Computed values

| Compound | Symmetry | Case | Theory | Remark | E_vac − E_VBM [eV] |
|---|---|---|---|---|---|
| orthorhombic Bi3AgO4Br2(1 1 0) surface | Amm2 | 7.8 Å thick | r2SCAN | - | 5.25 |
| Bi2O2BrI | P4mm | sheet, 2 layers | r2SCAN | doubtful | 6.82 |
| MoSSe | - | antimony-on-selenium substitution (Sb_{Se}) in a sheet, sublattice concentration 1/12 | PBEsol | doubtful | 5.36 |
| tetragonal BiAgBa(1 0 0) surface | P4/nmm | 12.4 Å thick | HISS+SOC | - | 3.24 |
| rhombohedral AuBa2P(11-20) surface | R3m | 4.6 Å thick | BEEF-vdW | - | 3.31 |
| monoclinic MgBa2O3(0 0 1) surface | C2/c | 12.5 Å thick | HSE06 | - | 4.94 |
| tetragonal K2RbH2F(1 1 0) surface | I4/mmm | 5.6 Å thick | r2SCAN | - | 3.73 |
| trigonal Al2BPAs2(11-20) surface | P3m1 | 7.5 Å thick | vdW-DF | - | 5.14 |